We ran PBEsol with a finer k-mesh on r2SCAN+rVV10 geometries on a short-circuited RuO₂(100)/Hf₀.₅Zr₀.₅O₂(001)/RuO₂(100) capacitor with a polar Pca2_1 film and O-terminated electrodes (8 cation planes thick, ordered alloy, rutile RuO2 strained to fit the film, abrupt single-domain model, polarization counted from cubic fluorite, with 1/2 O added for each outermost cation at its top interface, at the bottom electrode) (remark: the same calculation in r2SCAN+rVV10 missed its lab check; sensitive to spin; includes any change in the interface's bonding) and found that its ΔΦB for electrons (P away from electrode − P toward electrode) is 1.26 eV.